crystal, space group, system, method, result
TiTa₂AlC₂, #194, -, r2SCAN meta-GGA, D_calc 9.88 g cm⁻³; energy relative to the most stable decomposition products -12 meV atom⁻¹; E_coh 7.34 eV atom⁻¹; total density of states (TDOS) at EF 0.23 per eV per atom
inverse trirutile Cr₂WO₆, -, "double counting: following, kelvin: 600, wavelength: 633", "r²SCAN+DMFT at 600 K with no U on the anions, paramagnetic, at long wavelengths", static electronic refractive index (DFT+DMFT) 2.60
Zn3V2TeO10, P21/c, -, HSE06 hybrid DFT, calculated minimum direct band gap 4.27 eV
Na₂PdBr₆, #14, -, HSE06 hybrid DFT, calculated minimum direct band gap 1.87 eV
Cu₂GaTe₃, #9, (010) facet, r²SCAN+rVV10, E_vac − EF 5.3 eV
Sr₈BeMn₃Ge₈O₄S₂₄, #82, -, r2SCAN meta-GGA, D_calc 3.42 g cm⁻³; energy relative to the most stable decomposition products 19 meV atom⁻¹; E_coh 4.41 eV atom⁻¹
BaGa₂I₆, #146, -, HSE06+D3, calculated bandgap energy 3.4 eV
Mg₂CrIr₅B₂, #127, -, r2SCAN meta-GGA, magnetic moment 0.0 Bohr magnetons per atom
NbBO4, I41/amd, "(101) surface, sites: 1", the study of adsorption in the RPA (on RPBE's orbitals and r²SCAN's structures), OH adsorption energy E_ads calculated within the random-phase approximation (RPA) 1.99 eV
Zn₂AlO₂N, #36, -, r²SCAN+rVV10, formation energy from the elements -1.7 eV atom⁻¹
Li₅Cu₂Ge₂, #164, -, r²SCAN+rVV10, B0 46 GPa
BaHfS3, Pnma, -, r²SCAN+rVV10, B0 82 GPa